## LiTiIr2 (I4/mmm, No. 139), element: Ir
r²SCAN, initial state alone results
average Ir 4f7/2 binding energy in the initial-state approximation: 59.54 eV
span of 4f7/2 core-level energies over all iridium sites without final-state effects: 0.14 eV

## L12 TiIr3 (Pm-3m, No. 221), element: Ir
r²SCAN, initial state alone results
average Ir 4f7/2 binding energy in the initial-state approximation: 60.03 eV
span of 4f7/2 core-level energies over all iridium sites without final-state effects: 0.00 eV